Simulation summary

crystal & space group & case & functional & remark & near-Fermi-level density of states (DOS, window half-width ≈ 0.2 eV) [states/eV per atom] \\
\hline
InAu2Sb & P-6m2 & (11-20) surface, 4.3 Å film & r²SCAN & doubtful & 0.559 \\